| Crystal | Space group | System | Functional | Remark | Result |
|---|---|---|---|---|---|
| B-V₂O₅ | C2/c | Rh dopant on a vanadium site, 12.5% Rh | HSE06 hybrid DFT | - | calculated E_LUMO − E_HOMO 1.190 eV; total spin moment per cell 2 μ_B; maximum spin magnetic moment on a single atom 0.909 μ_B |
| tetragonal AlRu₄Sc₂Mg | P4/mmm | Si dopant on an Al site, 1 in 4 | DFT (PBEsol) | - | D(E) averaged from about 0.4 eV below to about 0.4 eV above EF 0.960 states/eV per atom |
| stannite ZnCu₂GeSe₄ | - | Ir dopant on a Cu site, 1 in 8 | DFT (PBEsol) | doubtful: the moment doesn't fit the electron count, so bands are partly filled on this k-mesh | total spin moment per cell 0.962 μ_B; maximum spin magnetic moment on a single atom 0.387 μ_B |
| triclinic Ni₄Ti₅P₄ | P-1 | Pt dopant on a Ni site, 1 in 8 | BEEF-vdW | doubtful: it includes the strain energy of another functional's geometry | ΔE_sub 0.36 eV |
| orthorhombic Zn₂PdCu₃Ca | Fmm2 | - | N12 | - | enthalpy of formation -0.23 eV/atom |
| Zn3SeTe2 | Cc | (010) surface, 6.3 Å film | HISS+SOC | doubtful: it includes the strain energy of another functional's geometry | surface energy 0.37 J/m² |
| monoclinic CoFe₅Mn₂Hf₄ | C2/m | - | DFT (PBEsol) | - | atomic volume 13.5 Å^3/atom |
| trigonal AlGa₅N₅As | P3m1 | neutral Ga-site vacancy (site 2 of 5), 48-atom cell | r2SCAN meta-GGA | - | calculated E_LUMO − E_HOMO 0.000 eV |
| tetragonal SnCu₃(100) surface | I4/mmm | 5.7 Å film | r2SCAN meta-GGA | doubtful | D(E) averaged from about 0.2 eV below to about 0.2 eV above EF 0.406 states/eV per atom |
| Hf6PtGe2 | P31m | Au substituting for Pt, 1 in 6 | r2SCAN meta-GGA | - | cell length a 7.544 Å; lattice parameter c 3.596 Å; average distance from the dopant site to its 6 nearest neighbors 2.721 Å; relative variation of the volume per atom 0.211 % |
| Ag4CuIn3 | P3m1 | (11-20) surface, 7.7 Å film | DFT (PBEsol) | doubtful | D(E) averaged from about 0.2 eV below to about 0.2 eV above EF 0.373 states/eV per atom |
| hexagonal Fe₆ZrGe₆(10-11) surface | P6/mmm | 3.8 Å film | PBEsol+DMFT | not the ground state | maximum dynamically screened moment of a d shell in the paramagnetic state 1.810 μ_B; max. instantaneous d moment 2.352 μ_B; quasiparticle mass renormalization 2.938 |
| La2Au3Cu | Pmm2 | neutral La-on-Au antisite (next to 3 Au), 24-atom cell, from the pure elements | PET-MAD-S 1.6 (machine-learned potential) | - | energy of formation 1.71 eV |
| KOsOBr4 | C2/m | sheet, 1 layer | DFT-LDA | - | work function 6.54 eV |
| trigonal Al₃GaIn₂As₆ | P31m | neutral Al-on-As antisite defect (next to 1 Al, 1 Ga and 2 In), 36-atom cell | r2SCAN meta-GGA | - | mean outward NN displacement Δr around the defect 0.034 Å; largest displacement of a host atom 0.173 Å |
| monoclinic MoFeLiO₄Cl | P2₁/m | In dopant on a Fe site, 1 in 4 | r2SCAN meta-GGA | - | cell length a 5.081 Å; lattice parameter b 6.926 Å; lattice parameter c 7.027 Å; average distance from the dopant site to its 4 nearest neighbors 2.128 Å; relative variation of the volume per atom 1.754 % |
| TaNbRu3Co3 | P-4m2 | - | MACE-MPA-0 (machine-learned potential) | - | Hill-averaged shear modulus GH 100.7 GPa; modulus of elasticity (Hill average) 266.9 GPa; elastic stiffness c11 334.5 GPa; elastic stiffness c12 207.3 GPa; elastic stiffness c13 216.1 GPa; elastic stiffness c33 342.5 GPa |
| SrPtCuZn | R3m | neutral Sr interstitial, 32-atom cell, from the pure elements | r2SCAN meta-GGA | - | energy of formation 1.97 eV |
| triclinic ordered PbS₀.₇₅Se₀.₂₅ | P-1 | neutral Se-on-S antisite defect (site 2 of 4), 32-atom cell, from the pure elements | vdW-DF3-opt2 | doubtful: it includes the strain energy of another functional's geometry | energy of formation 0.24 eV |
| tetragonal In₅NiPd₄(110) surface | P4/mmm | 9.1 Å film | r2SCAN meta-GGA | - | D(E) averaged from about 0.2 eV below to about 0.2 eV above EF 0.384 states/eV per atom |
| tetragonal Ga₂CuIr₂MnTi₂ | P-4m2 | Sn dopant on a Ga site, 1 in 8 | r2SCAN+SOC | - | D(E) averaged from about 0.4 eV below to about 0.4 eV above EF 0.338 states/eV per atom |
| monoclinic Cs₅F₄Cl(110) surface | C2/m | 8.1 Å film | HSE06 hybrid DFT | - | mean nearest-neighbour distance 2.805 Å; vertical distance between the film's topmost and bottommost nuclei 7.512 Å; min. internuclear distance 2.658 Å |
| orthorhombic GaCsBr₄ | Pnma | - | DFT (PBEsol) | - | atomic volume 37.6 Å^3/atom |
| trigonal Rh₆YbP₄ | P3 | Se dopant on a P site (9-fold site), 1 in 12 | r2SCAN meta-GGA | - | cell length a 7.016 Å; lattice parameter c 3.725 Å; average distance from the dopant site to its 9 nearest neighbors 2.530 Å; relative variation of the volume per atom 1.780 % |
| monoclinic IrTaSi | P2₁/m | Ga dopant on a Si site (next to 5 Ir and 4 Ta), 1 in 12 | r2SCAN+SOC | - | D(E) averaged from about 0.4 eV below to about 0.4 eV above EF 0.370 states/eV per atom |
| hexagonal AlTi₃C₂ | P6₃/mmc | Mg dopant on a Ti site (6-fold site), 1 in 24 | HSE06 hybrid DFT | doubtful: it includes the strain energy of another functional's geometry | ΔE_sub 3.88 eV |
| wolframite TaInO₄ | - | Nb dopant on an In site, 1 in 4 | r2SCAN meta-GGA | - | ΔE_sub -0.76 eV |
| rhombohedral Ga₄In₃P₄As₃ | R3m | neutral Ga-site vacancy (next to 4 As), 42-atom cell, from the pure elements | r2SCAN meta-GGA | - | energy of formation 2.64 eV |
| tetragonal InCuAuPt(100) surface | I-4m2 | 9.9 Å film | r2SCAN meta-GGA | - | surface energy 1.27 J/m² |
| GaBr₂ | - | slab model of the (001) surface, about 10 Å thick, with I for the outermost Br | HSE06 hybrid DFT | - | ionization energy 6.82 eV |
| GeSi3C3Sn | Amm2 | B substituting for C (4-fold site), 1 in 12 | r2SCAN meta-GGA | - | ΔE_sub -0.13 eV |
| monoclinic AlGa₂ScO₆ | C2/c | - | HSE06 hybrid DFT | - | min. internuclear distance 1.818 Å |